DFT results

Crystal, Symmetry, Functional, E_form [eV per atom], lab value
Rb6K12Tm5AgV12O48, "C2/m, No. 12", r²SCAN, -2.70, -
NbO2F, "P3121, No. 152", r2SCAN+rVV10, -3.11, -
Ti8Mn2Fe3Ir3Pb2, "I4/mmm, No. 139", r²SCAN, -0.43, -
Ni9O10, "P-1, No. 2", r2SCAN+U, -1.14, -
Pd3PtAs8, "R-3, No. 148", r2SCAN+rVV10, -0.42, -
Sr2Pt2Al, Fdd2, r²SCAN, -0.95, -
LaNd2Ir6, "Imma, No. 74", r²SCAN, -0.78, -
Na2Mg2NiGa4Al18Ti2O41, "R3m, No. 160", r²SCAN, -3.00, -
MnFeNi4Rh2, P4mm, r²SCAN, -0.14, -
IrO2, Pbcn, r²SCAN, -0.86, "IrO2 (P42/mnm): formation enthalpy -58 kcal/mol, or -0.838 eV/atom (298 K)"
CeZr5N8, "Pmn21, No. 31", r²SCAN, -1.76, -
La2Ru, P42/mnm, r²SCAN, -0.28, -
Y8Si5, I4/mcm, r²SCAN, -0.74, -
Ho4PtAl, "F-43m, No. 216", r²SCAN, -0.72, -
Fe5Si3, "Cmmm, No. 65", r²SCAN, -0.21, Fe5Si3 (P63/mcm): formation enthalpy -0.3171 eV/atom
BiHgO2Cl, P21/m, r2SCAN+rVV10, -1.05, -
PbI2, "P63/mmc, No. 194", HSE06+D3, -0.59, PbI2 (P-3m1): formation enthalpy -41.9 kcal/mol (298 K)
La2YTa3O12, "C2/c, No. 15", r²SCAN, -3.52, -
FeTi5Sn2O16, "C2/m, No. 12", r2SCAN+U, -2.68, -
OsIr3, "P63/mmc, No. 194", r²SCAN, 0.07, -
Cr4O5F2, "C2221, No. 20", r2SCAN+U+rVV10, -2.51, -
Cu12Al13SiO27F, Pm, r2SCAN+U+rVV10, -2.45, -
TiSi6(BH4)4F24, "C2, No. 5", r2SCAN+rVV10, -2.05, -
CaY5Al2, "I4/mmm, No. 139", r²SCAN, -0.15, -
Ag2In2GeSe6, "Cc, No. 9", r2SCAN+rVV10, -0.45, -
Sc3NbP4, "Pm-3m, No. 221", r²SCAN, -1.44, -
Ga2Al4CrV4SiO24, "P1, No. 1", r²SCAN, -2.61, -
TlSbO2, "C2/c, No. 15", r²SCAN, -1.19, -
alpha-TeO2, P41212, r²SCAN, -1.06, "formation enthalpy -77.1 kcal/mol, or -1.11 eV/atom (298 K)"
HgZnIn4Se8, F-43m, r2SCAN+rVV10, -0.63, -
WTc2Si, "Cm, No. 8", r²SCAN, -0.01, -
La2Hf3O9, "P-3c1, No. 165", r²SCAN, -3.75, -